| formula | symmetry | system | functional | remark | result |
|---|---|---|---|---|---|
| Ca2FN(11-20) surface | R-3m | 3.5 Å film | PBE | - | electron affinity χ 1.85 eV |
| BaMgC2O6 | R-3m | (11-20) surface, 5.0 Å film | LDA | doubtful: it includes the strain energy of another functional's geometry | surface energy σ 0.96 J/m^2 |
| AlGa3N2P2 | P3m1 | neutral aluminum-on-gallium antisite (site 1 of 3), under +2.4% of biaxial strain in the (0001) plane, 32-atom cell | PBEsol | - | D(E) averaged from about 0.4 eV below to about 0.4 eV above E_F 0.070 states/eV per atom |
| ZnSiO3 | R32 | neutral Si-on-Zn antisite, 40-atom cell | PBEsol | - | average outward movement of the atoms coordinating the defect site -0.211 Å; largest displacement magnitude among host-lattice atoms 0.420 Å |
| LiNaNb2O6 | R3 | - | PBE0@PBE | - | calculated band-gap energy 6.69 eV |
| InAuAl2P4 | Pmm2 | - | PBEsol | - | D(E) averaged from about 0.4 eV below to about 0.4 eV above E_F 0.358 states/eV per atom |
| W3Ge2Si4 | C2/m | Sb substituting for Si (next to 2 Ge, 3 Si and 5 W), 1 in 12 | r2SCAN+SOC | doubtful: it includes the strain energy of another functional's geometry | substitution energy 2.49 eV |
| Co | - | (111) slab, about 10 Å thick, with Pd for the outermost Co | PBEsol | - | density of states at the Fermi energy 1.030 states/eV per atom; DOS spin polarization near E_F -64.28 %; max. atomic spin moment m_s 1.763 μ_B |
| orthorhombic GeS | Pnma | sheet, 1 layer | PET-MAD-S 1.6 (machine-learned potential) | doubtful: it includes the strain energy of another functional's geometry | ΔE_f -0.22 eV per atom |
| C3Ge2 | R3m | 2D sheet, 1 layer | rev-vdW-DF2 | - | avg. NN distance r_NN 1.807 Å; thickness between the outermost atoms 12.14 Å; unit-cell edge length a 2.907 Å |
| AsCu2(100) surface | P4/nmm | 9.6 Å film | revPBE | doubtful: it includes the strain energy of another functional's geometry | surface energy σ 0.80 J/m^2 |
| CrN3Sr3 | P63/m | nickel incorporated on the chromium sublattice, 1 in 4 | PBE | - | substitution energy 2.50 eV |
| AlGaN2 | Cm | - | PBE | - | average volume per atom 11.2 Å3/atom |
| Cd3HgS3Se | P3m1 | - | PET-OMat-S+D3(BJ) (machine-learned potential) | - | ΔE_f -0.53 eV per atom |
| NbS2Se4TaW | Cm | - | LDA | doubtful: it includes the strain energy of another functional's geometry | ΔE_f -0.93 eV per atom |
| zinc-blende GaP | F-43m | Se substituting for P, 1 in 16 | PBEsol | - | unit-cell edge length a 5.454 Å; average distance from the dopant site to its 4 nearest neighbors 2.521 Å; atomic volume change ΔΩ/Ω_0 1.153 % |